DFT results

## melt-quenched amorphous InGaZnO4 (quench rate 270 K/ps), In atom (with a share of the trapped electrons; neighbours O at 2.17, 2.23, 2.35 and 2.37 Å; nearest metal Ga at 2.71 Å; 1.99 Å from the defect) at an O vacancy (charge 0; the missing O was bonded to 1 In and 2 Ga; nearest metals Ga at 1.7 Å, In at 2.0 Å, Ga at 2.1 Å, Ga at 3.0 Å and Zn at 3.3 Å)
r2SCAN results
remark: such values missed their lab check, which had only other elements; a learned potential made the glass
quadrupole coupling C_Q of ¹¹⁵In: 250 MHz
field-gradient asymmetry η: 0.29

## cleavage of hydrogen from surface-bound SiHI2, with SiI2 and H both staying adsorbed, on NbSi2(10-12) terminated by silicon
RPBE//rev-vdW-DF2 results
activation barrier from the adsorbed reactant: 0.22 eV

## transition state for the gas-phase abstraction reaction Ti(CH3)Cl3 + H → Ti(CH3)Cl2 + HCl, on the doublet potential energy surface
ωB97X-D3(BJ) results
magnitude of the imaginary frequency: 302 cm-1
Ti-H distance (additional bond between the two reactants): 1.93 Å
Ti-H Mayer bond order (additional bond between the two reactants): 0.43
total Hirshfeld charge on the first reactant's atoms: -0.04 e
net spin population on the first reactant's atoms: 0.54

## amorphous SiO2 with an areal OH density of 4.1 groups/nm², reaction O-H* + Sn(NMe2)4 → O-Sn(NMe2)3* + HNMe2 (first ligand exchange), 1.45 nm² simulation cell
rev-vdW-DF2//r²SCAN+rVV10 results
remark: r2SCAN+rVV10 missed its lab check on barriers; no saddle was found; one patch of a glass that a learned potential made; the barrier from the intact adsorbed state is unknown
overall barrier (largest rise from any state to a later one, desorption included): 0.41 eV

## vapor-phase conversion of WF6 and Al(CH3)2Cl into WClF5 and Al(CH3)2F by exchange of ligands
ωB97X-D3(BJ) results
W-F distance (reacting bond in the first reactant): 1.84 Å
W-F Mayer bond order (reacting bond in the first reactant): 1.09
Hirshfeld charge on the W in the first reactant: 0.99 e
Al-Cl distance (reacting bond in the second reactant): 2.11 Å
Al-Cl Mayer bond order (reacting bond in the second reactant): 1.14
Hirshfeld charge on the Al in the second reactant: 0.58 e

## GeSi3 (P-4m2), Zn on Ge's site, an ordered alloy
HSE06 results
remark: may be too deep; this method missed its lab check
transition level above valence band (0/-1): 0.25 eV
transition level below conduction band (0/-1): 0.68 eV
transition level above valence band (-1/-2): 0.61 eV
transition level below conduction band (-1/-2): 0.31 eV

## ruthenium aluminide (Pm-3m), sheared along [11-1] on (123), cell otherwise free to relax
PBEsol results
remark: past the first instability in r2SCAN
true shear stress (at 21% shear strain): 18.9 GPa
true shear stress (at 24.5% shear strain): 19.9 GPa
true shear stress (at 25.8% shear strain): 20.0 GPa
true shear stress (at 28% shear strain): 19.8 GPa
true shear stress (at 31.5% shear strain): 18.5 GPa

## bare TiN(100), reaction APTES → C9H22NO3Si* + H* (by C-H scission, with the H going to the surface's N; APTES = (3-aminopropyl)triethoxysilane), 1.16 nm² cell
rev-vdW-DF2//r²SCAN+rVV10 results
remark: r2SCAN+rVV10 missed its lab check on barriers; crowded by its periodic images
activation barrier (from the adsorbed state): 1.30 eV
transition-state energy (relative to the separated reactants): -1.22 eV

## H-capped Si(100)-(2×1) dimer surface, one H per dimer atom, after I substitution of 0.8 H per square nanometre, reaction H(surface) + 1/2 I2(g) → I(surface) + 1/2 H2(g), in-plane supercell area: 1.18 nm2
RPBE//r²SCAN+rVV10 results
remark: r2SCAN+rVV10 missed its lab check on metals
mean reaction energy (from zero up to this coverage): -0.72 eV

## copper (Fm-3m), substitutional Sb on the Cu site at the 1/2⟨110⟩ edge dislocation, dislocation with b = 1/2⟨110⟩ lying along ⟨112⟩ in the (111) slip plane, defect–image distance 8.7 Å along the line
PBEsol results
remark: the same calculation in r2SCAN missed its lab check
binding energy to the dislocation (positive if they attract): 0.49 eV

## zinc blende Si0.5Ge0.5, P_{Si}–H_{i} pair, an ordered alloy, charge +1, spin 1/2, about C3v symmetry, nucleus: P with 1 H at 1.50 Å and 3 Ge at 2.37 to 2.38 Å, part of the defect, 3.35 Å from the atom with the most spin
DD-PBE0 on HSE06 geometries results
remark: this charge is never the stable one
net spin on the atom (in its Voronoi cell): 0.185 electrons

## amorphous Si3N4 surface with 4.3 NH2 nm⁻² and 4.3 NH nm⁻², WCl5 adsorbed on a full inhibitor layer of acetylacetone (enol) (bound by Hacac + NH2* → C5H7O2* + NH3; 3.4 per nm²), 1.16 nm² periodic slab model
transition-state theory on r²SCAN+rVV10 results
remark: not checked against measurements; one patch of a glass that a learned potential made; the slab has a lower form; with estimated vibrations
Arrhenius activation energy of molecular desorption (400 °C): 1.69 eV
log10 of the prefactor of molecular desorption in s⁻¹ (400 °C): 19.0
log10 of the rate constant of molecular desorption in s⁻¹ (250 °C): 2.7
log10 of the rate constant of molecular desorption in s⁻¹ (400 °C): 6.3
log10 of the rate constant of molecular desorption in s⁻¹ (550 °C): 8.6

## ZrO2:In (Pca2₁, 6.25% cation-site substitution, 1.56% of O sites vacant for charge balance), (111)-oriented film at -2% biaxial strain, single Zr30In2O63 special quasirandom structure
r²SCAN+rVV10 results
volume per cation site: 33.34 Å³
mean polar displacement of the anions from their fluorite sites: 0.276 Å
mean in-plane stress (positive if tensile): -7.6 GPa

## reaction of H3PO4 with Sc(OH)F(H2O)–OSc(OH)2(H2O) (model compound for Sc2O3) that cleaves the Sc–O linkage in aqueous solution, pathway with the entering group first bound to the metal, at 1 M etchant with 3 more explicit waters
r²SCAN-D4/SMD//B3LYP-D4 results
remark: this method missed its lab check; in ωB97M-V/SMD it lies below a neighboring minimum, so is no barrier from that side; includes the metal's uptake of water; the metal may hold too few waters; forms with a further bridge, which can be much lower, were left out
Gibbs energy of the second transition state relative to the separated reactants (H transfer, 25 °C): -118.9 kJ/mol
Gibbs energy of the third transition state relative to the separated reactants (Sc-O breaks, 25 °C): -111.3 kJ/mol

## splitting of adsorbed CNH2 into adsorbed CNH and one hydrogen adatom on the silicon-terminated (10-11) plane of hexagonal MoSi2
optB88-vdW//rev-vdW-DF2 results
remark: the same calculation in rev-vdW-DF2 missed its lab check; the barrier may be too low, as DFT didn't follow the whole path
activation barrier from the adsorbed reactant: 1.15 eV

## Rh (Fm-3m), Co migration by the vacancy mechanism, path: the lowest for long-range travel, on Rh's site, paired with a vacancy of Rh
r2SCAN results
remark: the same calculation in PBEsol missed its lab check
lowest principal value of the saddle's elastic dipole less the ground state's orientation average (positive if it expands the crystal): 0.4 eV
middle principal value of the saddle's elastic dipole less the ground state's orientation average (positive if it expands the crystal): 0.6 eV
highest principal value of the saddle's elastic dipole less the ground state's orientation average (positive if it expands the crystal): 10.2 eV

## gaseous TaF5(py), py: pyridine
PBE0-D3(BJ) results
shortest Ta-F distance (centre to ligand): 1.853 Å
longest Ta-F distance (centre to ligand): 1.883 Å
Ta-N distance (centre to ligand): 2.300 Å
intrinsic atomic orbital charge on the central Ta: 2.19 e
Bader charge on the central Ta: 3.26 e

## adsorbate-free Ru(0001), surface Ru atom (bonded to 9 Ru, and to Cl of the adsorbate; level with the adsorbate-free surface's top heavy atom; one of 9 alike) beside the adsorbed product of the step MoCl3* → MoCl2* + Cl* (earlier: MoCl5 dissociates at its bond to Cl, then the fragment gives Cl to the face), areal coverage of 0.99 per square nanometer
r²SCAN on r²SCAN+rVV10 geometries results
remark: the product may have lower forms
Bader charge of Ru (ground state): 0.11 e
Bader charge of Ru (with the core hole, counting its charge): -0.18 e
range of the initial-state Ru 3d5/2 shifts over the like atoms (highest less lowest): 0.10 eV

## La7Ni3 (P6_3mc), at the r2SCAN equilibrium geometry
r²SCAN with spin–orbit coupling + Boltzmann transport with a constant mean free path results
remark: the same calculation in r2SCAN missed its lab check
ordinary weak-field Hall coefficient at 295 K (negative if electron-like) (field along a): 2.62 ×10⁻¹⁰ m³/C
ordinary weak-field Hall coefficient at 295 K (negative if electron-like) (field along c): -12.7 ×10⁻¹⁰ m³/C
ordinary weak-field Hall coefficient at 295 K (negative if electron-like) (averaged over directions): -2.47 ×10⁻¹⁰ m³/C

## reaction Mo(CH2CHCH2)Cp(CO)2* → Mo(CH2CHCH)Cp(CO)2* + H* on Mo(110) precovered with 11.4 H per nm², periodic surface cell of 1.75 square nanometres
harmonic transition-state theory on r²SCAN+rVV10//rev-vdW-DF2 results
remark: the same calculation in rev-vdW-DF2 missed its lab check on clean surfaces' barriers; an adsorbed state may be short-lived; may be too fast, as any rise to the separated fragments isn't counted
log10 of the forward rate constant in s⁻¹ (200 °C): 9.2
log10 of the forward rate constant in s⁻¹ (300 °C): 9.9
log10 of the forward rate constant in s⁻¹ (400 °C): 10.4

## tungsten (Pm-3n), H_{i}, alternative low-energy site, H coordinated by 4 W, 1.75 Å from the nearest ideal W position
r2SCAN results
remark: not checked against measurements
relative energy (above r2SCAN's most stable site, which has H next to 4 W; without zero-point energy): 0.09 eV

## EI fragmentation C2HF5 + e⁻ → [CHF2]⁺ + CF3 + 2e⁻ (gas phase), parent molecule: pentafluoroethane
ωB97M-V//ωB97X-D3(BJ) results
thermochemical threshold energy at 0 K: 12.73 eV

## diamond (carbon), Al_{C}, charge +1, spin 1, about C3v symmetry, nucleus: C with 4 C at 1.50 to 1.56 Å, 1.5 Å from the atom with the most spin, mean of 6 alike
HSE06 results
remark: probably depends on the cell's size
principal ¹³C hyperfine value (smallest in size): -0.03 MHz
principal ¹³C hyperfine value (middle in size): -4.82 MHz
principal ¹³C hyperfine value (largest in size): -6.09 MHz
core-polarization part of the isotropic ¹³C hyperfine coupling: -1.79 MHz

## gas-phase fragmentation [OAc]⁺ (rearranged structure) → [CH3CO]⁺ + O, parent molecule: the neutral radical of the acetato ligand
ωB97M-V//ωB97X-D3(BJ) results
remark: not checked against measurements
dissociation energy at 0 K: 3.67 eV

## zircon-type hafnium orthosilicate, Ge_{Hf}, ground-state structure at each charge state q
HSE06 results
remark: not checked against measurements
lowest principal value of the elastic dipole (positive if it expands the crystal) (charge -2, Fermi level at the valence band top): 16.1 eV
middle principal value of the elastic dipole (positive if it expands the crystal) (charge -2, Fermi level at the valence band top): 16.1 eV
highest principal value of the elastic dipole (positive if it expands the crystal) (charge -2, Fermi level at the valence band top): 19.6 eV

## the gas-phase dissociative ionization e⁻ + B(NHMe)3 → B(NHMe)2⁺ + NHMe + 2 e⁻
B2GP-PLYP-D3(BJ)//ωB97X-D3(BJ) results
remark: not checked against measurements
thermochemical threshold energy at 0 K: 10.31 eV

## gas-phase dissociative electron attachment e⁻ + Ru(allyl)(CO)2 → Ru(allyl)(CO)⁻ + CO
B2GP-PLYP-D3(BJ)//ωB97X-D3(BJ) results
remark: not checked against measurements; a ground state's spin is unsure
thermochemical threshold energy at 0 K: 0.74 eV

## lone Pt atom on free-standing graphene with a single C vacancy, strained by +2% biaxially
rev-vdW-DF2 on r²SCAN+rVV10 geometries results
remark: not checked against measurements; leaving the opening costs more
barrier to pass through the sheet from where it lands: 2.47 eV

## gaseous GeCl3I, name: trichloroiodogermane
ωB97M-V//ωB97X-D3(BJ) results
remark: not checked against measurements; probably a little low, as the bonds to iodine come out too short
vertical electron affinity: 1.04 eV
anion vertical detachment energy: 3.44 eV

## free-standing (111) slab of nonpolar orthorhombic (Pbcn) HfO2 with 5 cation layers, indexing cell 4.9 Å × 5.7 Å × 5.2 Å, HF uptake of 1 per 48 Å² per side
r²SCAN+rVV10 results
remark: not checked against measurements
effective coordination number in cation layer 1 (counted from the surface, mean of both faces): 5.2
effective coordination number in cation layer 2 (counted from the surface, mean of both faces): 5.9
effective coordination number in cation layer 3 (counted from the surface, mean of both faces): 5.9

## Cl⁻ + SO2⁺ ion-pair channel of gas-phase SO2Cl under electron impact
CCSD(T)//ωB97X-D3(BJ) results
remark: not checked against measurements
thermochemical threshold energy at 0 K: 9.11 eV

## *AlCl → *Al + *Cl on the mixed Al/Rh-terminated RhAl(110) surface
harmonic transition-state theory on r²SCAN+rVV10//rev-vdW-DF2 results
remark: the same calculation in rev-vdW-DF2 missed its lab check on barriers
log10 of the forward rate constant in s⁻¹ (200 °C): 1.3
log10 of the forward rate constant in s⁻¹ (300 °C): 3.3
log10 of the forward rate constant in s⁻¹ (400 °C): 4.6
log10 of the backward rate constant in s⁻¹ (300 °C, per site at unit coverages): 10.8
log10 of the reaction probability per collision from the gas (300 °C): 0.0